SiMe2Cl2 adsorbed on α-cristobalite SiO2(101) with 2.4 OSiMe3 and 2.4 OH per nm², molecularly adsorbed at 0.61 per nm²
functional: r²SCAN+rVV10
remark: one of several forms of this termination
total Bader charge summed over the adsorbate atoms, net of nuclear charge: 0.00 e
vacuum energy level shift on adsorption: 0.03 eV

O at the fcc Cu Σ7 (321)[-111] symmetric tilt GB, Γ = 1/0.96 atoms/nm²
functional: DFT (PBEsol)
remark: only its sign in r2SCAN was checked against measurements
Rice-Wang embrittlement energy per solute atom, signed negative for embrittlers and positive for cohesion enhancers, solute at its lowest-energy site on either fracture surface: -1.24 eV

the gas-phase dissociation SiF3(acac) → SiF2(acac) + F, acac: acetylacetonato
functional: B2GP-PLYP-D3(BJ)//ωB97X-D3(BJ)
remark: not checked against measurements
BDE at 0 K: 5.06 eV

the gas-phase protolysis SiCl4 + H2O → SiCl3OH + HCl
functional: ωB97M-V//ωB97X-D3(BJ)
remark: this method missed its lab check on activation energies
enthalpy barrier at 298 K with respect to the free reactants on the singlet potential energy surface: 85.4 kJ/mol

H-free amorphous silicon oxycarbide with 9 at.% C (Si42C10O64 model), one HCl molecule, diffusion bottleneck of a single cell, in an Si7O7 ring, centered 2.33 Å from the closest atom of the guest-free glass, closest contact d(H–O) = 2.19 Å
functional: r²SCAN on r²SCAN+rVV10 geometries
remark: not checked against measurements; the glass is a bond-switching model; for the intact gas, which may also react with the glass
energy barrier for permeation from the gas phase to the highest saddle point on the most favourable path through the glass: 1.41 eV
diffusion barrier (highest point on the lowest-barrier path through the glass, relative to the lowest-energy site): 1.64 eV

H-terminated Si0.75Ge0.25(001)-(2×1) apart from the reaction site, pseudomorphically strained to Si (−1.0%), reaction Ge2H6(g) → GeH3* + GeH3* (dissociative adsorption) at the two atoms of one dimer (bare Ge and bare Ge), in-plane supercell area 2.36 nm²
functional: transition-state theory on rev-vdW-DF2//r²SCAN+rVV10
remark: r2SCAN+rVV10 missed its lab check on barriers; one random arrangement of the alloy
base-10 logarithm of the per-site rate (s⁻¹, per free site) of barrier crossing from the gas at 1 Torr and 400 °C: -1.5
base-10 logarithm of the per-site rate (s⁻¹, per free site) of barrier crossing from the gas at 1 Torr and 600 °C: -0.7
base-10 logarithm of the per-site rate (s⁻¹, per free site) of barrier crossing from the gas at 1 Torr and 800 °C: -0.1
base-10 logarithm of the per-site rate (s⁻¹, per free site) of barrier crossing from the gas at 1 Torr and 1000 °C: 0.3
log10 of the rate coefficient in s⁻¹ for crossing the barrier out of the adsorbed state at 400 °C: 6.3
log10 of the rate coefficient in s⁻¹ for crossing the barrier out of the adsorbed state at 600 °C: 7.8

elementary step CH3CH2CH3* → CH3CH2CH2* + H* at the Al/Rh-terminated (110) surface of RhAl
functional: harmonic transition-state theory on RPBE//rev-vdW-DF2
log10 of the backward rate constant in site⁻¹ s⁻¹ at 300 °C and unit coverages: 9.2
log₁₀ of the surface reaction probability per collision from the gas phase at 300 °C: -13.3

monoclinic gallium(III) oxide, Cu at an interstitial site, charge state +1, free-carrier scattering neglected, defect concentration 1 × 10²⁰ cm⁻³, directionally averaged
functional: r²SCAN + T-matrix and Boltzmann transport
remark: this method missed its lab check on dopants that give free carriers; the defect's scattering is probably a little low; probably a little high, from the phonon mesh
suppression of the phonon thermal conductivity at 300 K: 17 %
additional thermal resistivity at 300 K: 11 m K/kW

KNbO3 with the perovskite structure, relaxed to zero stress, R3m symmetry, referred to the pseudocubic cell with a ≤ b ≤ c
functional: DFT (PBEsol)
remark: not checked against measurements; one mode may be slightly unstable
mean interoctahedral B–X–B bond angle: 171.8 degrees
maximum deviation from 90° of the angles between lattice vectors: 0.1 degrees

O2_ad → 2 O_ad step on the Si-terminated (112) slab of tetragonal WSi2
functional: RPBE//rev-vdW-DF2
remark: it probably has a faster way to split; no saddle, as the path falls straight to the products; a reactant or product has no intact minimum
energy of the highest point on the proposed path relative to the gas-phase reactant: -2.24 eV

non-crystalline In–Ga–Zn oxide with [In]:[Ga]:[Zn] = 1:3:2, O atom (bonded to 1 In and 2 Zn; 3.81 Å from the defect) at an O vacancy holding one H (charge +1; as H on metal; the missing O was bonded to 2 Ga and 1 Zn; nearest metals Ga at 1.9 Å, Zn at 1.9 Å, Ga at 2.4 Å, Ga at 3.7 Å and Zn at 3.9 Å)
functional: DFT (r2SCAN)
remark: such values missed their lab check; a learned potential made the glass
¹⁷O NMR quadrupolar coupling parameter C_Q: 4.28 MHz
quadrupole asymmetry parameter η: 0.34

gas-phase dissociative ionization e⁻ + SbMe → Sb⁺ + CH3 + 2 e⁻
functional: ωB97M-V//ωB97X-D3(BJ)
remark: not checked against measurements; an atom's spin-orbit lowering may be too small
thermochemical threshold Eth(0 K): 10.70 eV

the gas-phase reaction MoO2Br2 + cyclo[NHSiH2NHSiH2] → MoO2(NHSiH2NHSiH2Br)Br, second reactant: a molecular model of a silazane ring of two Si; surface modeled: silicon nitride
functional: PBE0-D3(BJ)//ωB97X-D3(BJ)
remark: not checked against measurements; a structure keeps a stray imaginary mode
enthalpy barrier at 298 K with respect to the free reactants on the singlet potential energy surface: -12.7 kJ/mol

ZnF2 (110), reaction Zn(CH3)* + F* → Zn vacancy + ZnF(CH3)(g) at a top Zn atom (originally bonded to 5 F), 1.65 nm² slab cell
functional: HSE06-D3(BJ)//r²SCAN+rVV10
remark: not checked against measurements
etch product desorption energy: 2.22 eV

diamond (carbon), substitutional H dopant, defect charge +1, H in a relaxed off-site position, scattering by free carriers excluded, 1e20 defects per cm³
functional: r²SCAN + T-matrix and Boltzmann transport
remark: this method missed its lab check on dopants that give free carriers
lattice thermal conductivity κL at 200 K: 1330 W m-1 K-1
lattice thermal conductivity κL at 400 K: 512 W m-1 K-1
lattice thermal conductivity κL at 600 K: 411 W m-1 K-1

zinc blende AlN with Sc on 45.8% of the cation sites, stress-free, one quasi-random Al26Sc22N48 cell
functional: DFT (PBEsol)
remark: not checked against measurements
energy relative to the wurtzite-type (B4) structure: 127.7 meV per formula unit

CHCHC adsorbed on Si-terminated NiSi2(111)
functional: RPBE//rev-vdW-DF2
remark: the same calculation in rev-vdW-DF2 missed its lab check
formation energy relative to CH4(g) and H2(g): 4.87 eV

interstitial H near the interfaces of the Si(001)/SiO2/Hf0.5Zr0.5O2 stack, 0.3 Å into the amorphous SiO2 from interface 4, the lower (001) face of Si against SiO2, bonded to 1 O at charge +1, bonded to 1 Si at charge -1
functional: TASK
remark: one site in one model; its depth differs with its charge; the same calculation in HSE06 missed its lab check
defect effective U parameter centered on charge state 0: -1.09 eV

4H-silicon carbide [P63mc], F at an interstitial site, charge-state-specific ground-state geometry
functional: hybrid DFT (HSE06)
remark: not checked against measurements
P_min (q = -1, EF at VBM), lowest principal value of the elastic dipole tensor Pij (P > 0 for expansion): 11.2 eV
intermediate principal value of the elastic dipole tensor (positive = expansive) for charge state -1, Fermi level at the VBM: 11.2 eV
highest principal component of the elastic dipole tensor, P_max (charge state -1, Fermi level at the valence band maximum, positive for expansion of the host): 15.9 eV

O⁻ + OsF4 dissociation channel of isolated OsOF4⁻
functional: ωB97M-V//ωB97X-D3(BJ)
remark: not checked against measurements; a ground state's spin is unsure
dissociation energy D_0: 6.58 eV

a free-standing (-111) film of 5 cation layers cut from monoclinic (P21/c) HfO2, with 4 × (O replaced by 2 F) on each face per 44 Å² cell
functional: r²SCAN+rVV10
remark: not checked against measurements
interlayer separation Δz between cation planes 1 and 2 (plane 1 at the surface, two-face average): 3.308 Å
interlayer separation Δz between cation planes 2 and 3 (plane 1 at the surface, two-face average): 3.138 Å

gas-phase dissociative electron attachment e⁻ + ZnEtF → ZnEt + F⁻
functional: B2GP-PLYP-D3(BJ)//ωB97X-D3(BJ)
remark: not checked against measurements
thermochemical threshold Eth(0 K): 2.09 eV

H-Si(111) surface with each top Si atom singly terminated, etch step (*Si)3SiBr + HBr(g) → (*Si)2SiBr2 + *SiH (HBr breaking the Si-Si back bond), A_cell = 1.15 nm²
functional: transition-state theory on r²SCAN+rVV10
remark: this method missed its lab check on barriers; a higher saddle may lie on the way; a lower path may exist; other bonds change too
log10 reaction rate (s⁻¹ per free site, from gas, 1 Torr, 25 °C): -28.2
log10 reaction rate (s⁻¹ per free site, from gas, 1 Torr, 250 °C): -15.0
log10 reaction rate (s⁻¹ per free site, from gas, 1 Torr, 600 °C): -7.9
common logarithm of the rate coefficient in s⁻¹ for crossing the barrier from the adsorbed state at 25 °C: -21.4
common logarithm of the rate coefficient in s⁻¹ for crossing the barrier from the adsorbed state at 250 °C: -7.2

cubic molybdenum (Mo) [Im-3m], [001] step on the (110) surface, unreconstructed, monatomic step, from vicinal (210), terrace width 6.6 Å
functional: LDA on rescaled PBEsol geometries
remark: the same calculation in r2SCAN+rVV10 missed its lab check
energy to form one repeat length of step edge: 700 meV
step energy per unit length: 224.8 meV/Å